First-principles data

compound  symmetry  theory  remark  result  lab value
(112̄4) TaMoAs₂ surface  P6̄m2  r2SCAN  -  electron work function 4.25 eV  -
OsGe₂  C2/m  r2SCAN  -  density ρ 11.83 g/cm3; energy relative to competing phases -11 meV atom⁻¹; cohesive energy 5.35 eV/atom; DOS at EF 0.091 per eV per atom  density = 11.1 g/cm³ (monoclinic, pycnometric)
(1 1 0) AgHgCdInS₄ surface  I4̄  r2SCAN+rVV10  may be polar  specific surface energy 0.58 J m-2  -
NaCuO₂  Amm2  r2SCAN+U  -  E_f -1.12 eV/atom  -